compound & space group & case & functional & remark & result & experimental value \\
\hline
BaS$_{2}$ (barium disulfide) & #71 & biaxial ε$_{∥}$ = +3.6%, (010) plane & DFT-HSE06 & - & computed smallest direct gap 2.404 eV; strain energy 12.62 meV atom⁻¹; mean biaxial stress (tension positive) 1.769 GPa & - \\
ZrTa$_{2}$W$_{3}$ intermetallic & #10 & - & r2SCAN+SOC & - & formation enthalpy 0.08 eV/atom & - \\
ordered Co$_{4}$Si$_{0.5}$Ge$_{0.5}$ & #83 & - & DFT-r2SCAN & - & density 8.554 g/cc; average nearest-neighbor distance 2.450 Å; lattice parameter a 5.547 Å; length of lattice vector c 3.610 Å; mean Si–neighbor distance (12 nearest neighbors) 2.488 Å; mean Ge–neighbor distance (12 nearest neighbors) 2.532 Å & - \\
Cd$_{4}$Zn$_{2}$STe$_{5}$ & #156 & - & Stillinger-Weber (force field) & - & lowest zone-center optical phonon frequency (negative if imaginary) 26.73 1/cm & - \\
Mg2SeTe & P4/mmm & - & WC & - & computed smallest direct gap 0.945 eV & - \\
CoSi (cobalt monosilicide) & #62 & - & DFT (LDA) & - & average volume per atom 11.0 Å³ per atom & - \\
VPd2Cu & P4/mmm & - & DFT-HSE06 & - & average volume per atom 13.6 Å³ per atom & - \\
RbPtO$_{6}$Cl & #149 & uniaxial strain ∥ [0001]: +0.5% & DFT-PBEsol & - & lowest zone-center optical phonon frequency (negative if imaginary) 63.63 1/cm; average high-frequency dielectric constant 4.970; static refractive index n(0) averaged over directions 2.229; birefringence (n$_{e}$ − n$_{o}$) -0.849 & - \\
gadolinium copper oxide GdCuO$_{2}$ & #194 & - & DFT-r2SCAN & without LO-TO splitting & top zone-centre optical mode 726 1/cm & - \\
zinc cadmium oxide ZnCd$_{5}$O$_{6}$ & #157 & - & SevenNet-0+D3(BJ) (machine-learned potential) & - & highest Γ-point phonon frequency of the simulation cell 485.8 1/cm; energy relative to the composition-weighted average of ZnO and CdO in their P63mc forms 3.224 meV atom⁻¹ & - \\
In$_{2}$Al$_{3}$As$_{4}$Sb & #160 & - & DFT-HSE06 & - & formation enthalpy -0.42 eV/atom & - \\
tin mercury lead sulfide Sn$_{3}$Hg$_{2}$PbS$_{6}$ & #162 & - & r2SCAN+rVV10 & - & average volume per atom 23.8 Å³ per atom & - \\
HfZrSSe2Te & P1 & - & HSE06+D3(BJ) & - & average volume per atom 24.6 Å³ per atom & - \\
titanium cobalt germanide TiCoGe & #189 & +3.6% (0001) biaxial strain, out-of-plane dimension fixed & DFT-PBEsol & without LO-TO splitting & top zone-centre optical mode 284 1/cm & - \\
Hf$_{3}$RhCu$_{2}$ intermetallic & #123 & - & DFT-PBEsol & - & formation enthalpy -0.35 eV/atom & - \\
SrGeF6 & Fm-3m & - & DFT-HSE06 & - & formation enthalpy -3.21 eV/atom & - \\
Ge$_{4}$S$_{3}$Se$_{3}$Te$_{2}$ & #156 & - & DFT-HSE06 & - & computed bandgap energy 0.00 eV & - \\
copper zinc arsenide CuZnAs & #186 & +2.4% (11$\bar{2}$0) biaxial strain, out-of-plane dimension fixed & DFT-HSE06 & - & lowest zone-center optical phonon frequency (negative if imaginary) 41.24 1/cm & - \\
CrB-type scandium monosilicide & - & uniaxial strain ∥ [010]: -1% & TPSS & - & computed bandgap energy 0.00 eV & unstrained ScSi (Cmcm): band gap = 0 eV (metallic, no gap) \\
zinc-blende ZnSe & F-43m & - & DFT-PBEsol & - & highest Γ-point phonon frequency of the simulation cell 213.6 1/cm & - \\
ZrAgGa intermetallic & #194 & - & optPBE-vdW & - & average volume per atom 18.7 Å³ per atom & - \\
NaAlO2 & I-42d & - & mBEEF & - & computed smallest direct gap 5.229 eV & - \\
SnPbGe$_{2}$Si$_{8}$ & #1 & biaxial ε$_{∥}$ = +2.4%, (010) plane & DFT-r2SCAN & without LO-TO splitting & top zone-centre optical mode 477 1/cm & - \\
CaCu$_{4}$In intermetallic & #216 & uniaxial strain ∥ [001]: +1.5% & PET-OMat-S (machine-learned potential) & - & average volume per atom 16.0 Å³ per atom & - \\
Fe4Pd6ZnAg & I4/mmm & - & DFT-PBEsol & - & electronic DOS in a window of about ±0.4 eV centered on the Fermi energy 0.678 states/eV per atom; spin polarisation of the electronic states near the Fermi level -49.93 %; G$_{Hill}$ 72.44 GPa; Hill Young's modulus E$_{H}$ 191.5 GPa; highest Γ-point phonon frequency of the simulation cell 255.9 1/cm; highest spin moment of any atom 3.014 Bohr magnetons & - \\
NiCu$_{4}$ intermetallic & #87 & - & DFT-HSE06 & - & computed bandgap energy 0.00 eV & Cu0.8Ni0.2 (alloy): band gap = 0 eV (metallic, no gap) \\
Ca$_{4}$AsSbO & #107 & - & DFT-HSE06 & - & average volume per atom 24.4 Å³ per atom & - \\
VCo$_{3}$Ga$_{4}$ intermetallic & #123 & - & DFT-r2SCAN & - & lowest zone-center optical phonon frequency (negative if imaginary) 94.36 1/cm & - \\
sodium hafnium oxide Na$_{2}$Hf$_{2}$O$_{5}$ & #12 & - & DFT-PBEsol & - & static dielectric constant ε$_{0}$ 9.4 & - \\
hafnium zirconium tin telluride HfZrSn$_{2}$Te$_{8}$ & #119 & - & DFT-r2SCAN & - & density 6.013 g/cc; average nearest-neighbor distance 2.797 Å; lattice parameter a 9.504 Å; length of lattice vector c 9.343 Å; ⟨d⟩ from the Te site to its 4 NNs 2.976 Å & - \\
lithium strontium lead antimonide Li$_{2}$SrPbSb$_{2}$ & #164 & - & DFT-r2SCAN & - & average volume per atom 26.8 Å³ per atom & - \\
PtB$_{2}$ (platinum diboride) & #59 & - & DFT-HSE06 & - & computed bandgap energy 0.00 eV & - \\